r2SCAN+rVV10 gives hexagonal NbN(10-10) on top of trigonal CaMg2As2(0001), coincidence cell 4 (remark: this method failed a lab check: work of separation) an interfacial work of separation of 1.07 J m⁻².
r2SCAN+rVV10 gives tetragonal Sn(101) on top of trigonal La2O3(01-11), coincidence cell 2 a shortest film–substrate distance of 2.16 angstrom and a dipole-induced potential shift at the interface of 1.68 eV.
r2SCAN meta-GGA gives Zr3Ag/HfO2 (remark: a learned potential made the glass) a vacuum work function of the separated metal slab of 3.54 eV and an unrelaxed work of adhesion of 3.06 J m⁻².
r2SCAN+rVV10 predicts that cubic Li(100) on top of tetragonal BiOF(001) has a shortest film–substrate distance of 1.73 angstrom and a dipole-induced potential shift at the interface of -0.710 eV.
r2SCAN+rVV10 gives orthorhombic SrCaGe(001) on top of tetragonal Sr4P2O(101) an interfacial work of separation of 1.10 J m⁻², a shortest film–substrate distance of 2.24 angstrom and a dipole-induced potential shift at the interface of 1.05 eV.
r2SCAN+rVV10 predicts that Fm-3m Cu(100) on Cmce Bi2TeO6(010) (remark: this method failed a lab check: work of separation) has an interfacial work of separation of 1.45 J m⁻².
r2SCAN+rVV10 gives cubic CeO2(110) on top of cubic GaAs(110) an interfacial work of separation of 1.42 J m⁻², a shortest film–substrate distance of 1.89 angstrom and a dipole-induced potential shift at the interface of -1.62 eV.
r2SCAN+rVV10 with HSE06 band edges predicts that orthorhombic PbBi2S4(100)/rhombohedral GeSb2Te4(0001) has a band offset VBM(PbBi2S4) − VBM(GeSb2Te4) of -0.992 eV and a band offset CBM(PbBi2S4) − CBM(GeSb2Te4) of 0.0621 eV.
r2SCAN+rVV10 gives rhombohedral Ba2BiSbO6(10-11) on top of rhombohedral Al4C3(0001) an interfacial work of separation of 0.782 J m⁻², a shortest film–substrate distance of 1.89 angstrom and a dipole-induced potential shift at the interface of -1.42 eV.
r2SCAN+rVV10 with HSE06 band edges gives tetragonal InGaP2(100) [zincblende (110)]/tetragonal Sr4P2O(001) a band offset VBM(InGaP2) − VBM(Sr4P2O) of -0.167 eV and a band offset CBM(InGaP2) − CBM(Sr4P2O) of -0.292 eV.
r2SCAN+rVV10 gives P63/mmc Ti2GaC(10-10) on I-42d AgInSe2(101) (remark: this method failed a lab check: work of separation) an interfacial work of separation of 1.44 J m⁻².
r2SCAN+rVV10 gives cubic PbTiO3(110) on top of cubic La2O3(110) an interfacial work of separation of 1.83 J m⁻², a shortest film–substrate distance of 1.98 angstrom and a dipole-induced potential shift at the interface of 2.27 eV.
r2SCAN+rVV10 with HSE06 band edges predicts that cubic KCl(100)/tetragonal CuGaS2(110), coincidence cell 2 has a band offset VBM(KCl) − VBM(CuGaS2) of -2.89 eV and a band offset CBM(KCl) − CBM(CuGaS2) of 1.52 eV.
r2SCAN+rVV10 with HSE06 band edges predicts that hexagonal WN(10-10) on top of cubic ScPtSb(100) (remark: this method failed a lab check: a barrier's change between two metals on one substrate) has an electron injection barrier of 1.02 eV and a hole injection barrier of -0.243 eV.
r2SCAN+rVV10 predicts that PbBi2Te4 on In2Se3-up has an areal binding energy of 13.5 meV/Å^2, an interlayer distance d of 3.53 angstrom and an interface dipole (ID) of -0.164 eV.
r2SCAN+rVV10 with HSE06 band edges predicts that Rh(111) on MgF2(110) (rutile structure) has an electron injection barrier of 3.36 eV.
r2SCAN+rVV10 with HSE06 band edges predicts that F-43m BP(110) on Ia-3 Y2O3(110) has a band offset VBM(BP) − VBM(Y2O3) of 2.81 eV and a band offset CBM(BP) − CBM(Y2O3) of -0.916 eV.
r2SCAN+rVV10 with HSE06 band edges predicts that cubic KTaO3(100)/tetragonal Cu2ZnSnS4(100) has a band offset VBM(KTaO3) − VBM(Cu2ZnSnS4) of -2.56 eV and a band offset CBM(KTaO3) − CBM(Cu2ZnSnS4) of -0.462 eV.
r2SCAN+rVV10 gives La2SiO5(−101) covered by Ir(001) (remark: this method failed a lab check: a work of adhesion's change between two substrates) an interfacial work of separation of 1.38 J m⁻², an adhesion energy Wad (capped at twice the metal's surface energy) of 1.38 J m⁻² and a θc of 128 deg.
r2SCAN+rVV10 with HSE06 band edges gives Imma Ca3GeO(121) on R-3 Y6WO12(01-12) a band offset VBM(Ca3GeO) − VBM(Y6WO12) of 4.74 eV and a band offset CBM(Ca3GeO) − CBM(Y6WO12) of 0.930 eV.
r2SCAN meta-GGA gives FeAlSi (I4mm, tetragonal) (remark: the magnetic order is undecided) a maximum on-site magnetic moment of 1.31 Bohr magnetons, a net magnetization of 0.00 T, an absolute spin polarisation at the Fermi level of 0.00 % and an energy change from FM to the most stable non-FM ordering of -4 meV per magnetic atom.
r2SCAN+rVV10 with HSE06 band edges predicts that hexagonal CdBr2(0001) [4H polytype]/tetragonal K2PtCl4(100) has a band offset VBM(CdBr2) − VBM(K2PtCl4) of -2.62 eV and a band offset CBM(CdBr2) − CBM(K2PtCl4) of -1.81 eV.
r2SCAN+rVV10 gives cubic TiN(100) on top of tetragonal BaS3(001) (remark: this method failed a lab check: work of separation) an interfacial work of separation of 0.655 J m⁻².
r2SCAN+rVV10 with HSE06 band edges gives monoclinic Ta2Se3(10-1) on top of orthorhombic BaPbO3(121) (remark: this method failed a lab check: a barrier's change between two metals on one substrate) an electron injection barrier of -1.12 eV and a hole injection barrier of 1.63 eV.
HSE06 with r2SCAN's spin-orbit shift gives a vertical BN/W0.75Mo0.25Te2 heterostructure of monolayers a calculated band gap Eg of W0.75Mo0.25Te2 of 1.22 eV and a calculated band gap Eg of BN of 5.65 eV.
r2SCAN+rVV10 gives tetragonal BaTiO3(100) on top of tetragonal ZrSiO4(100) an interfacial work of separation of 1.15 J m⁻² and a shortest film–substrate distance of 1.91 angstrom.
r2SCAN+rVV10 with HSE06 band edges predicts that cubic Ta(100) on top of cubic BaZrO3(100) (remark: this method failed a lab check: a barrier's change between two metals on one substrate) has an electron injection barrier of 0.820 eV and a hole injection barrier of 3.86 eV.
r2SCAN meta-GGA predicts that a solid solution of boron in copper at a temperature of 600 K has a Gibbs free energy of grain boundary segregation of -1.45 eV, a solute segregation energy at the strongest trapping site of -1.69 eV and a change in crystal volume due to one solute atom of 10.3 Å³.
r2SCAN+rVV10 gives tetragonal Ti5Si4(100) on top of cubic K2PtCl6(111) (remark: this method failed a lab check: work of separation) an interfacial work of separation of 2.10 J m⁻².
HSE06 hybrid DFT predicts that Mg3Se2S (Cc, monoclinic) has a smallest HSE06 direct gap between the first and second conduction bands near the band edge (up to 5 eV) of 1.58 eV.
r2SCAN+rVV10 with HSE06 band edges predicts that trigonal Ta2C(0001) on top of tetragonal NaMgAs(001), coincidence cell 2 (remark: this method failed a lab check: a barrier's change between two metals on one substrate) has an electron injection barrier of 0.671 eV and a hole injection barrier of 1.08 eV.
r2SCAN+rVV10 with HSE06 band edges gives cubic TbHg(110) on top of trigonal CaMg2As2(0001) (remark: this method failed a lab check: a barrier's change between two metals on one substrate; 4f levels left out) an electron injection barrier of 0.939 eV and a hole injection barrier of 0.903 eV.